Within GGA-PBEsol, a neutral vacant Ti site (Vac_Ti) in CaPbTi₂O₆ (calcium lead titanium oxide) [Amm2, orthorhombic] (30-atom cell, from the pure elements) is found to have a ΔEf of 12.75 eV.

Within GGA-PBEsol, a neutral Zr vacancy (11-fold site) in Zr6VSb2 [P31m] (27-atom cell, from the pure elements) is found to have a ΔEf of 3.05 eV.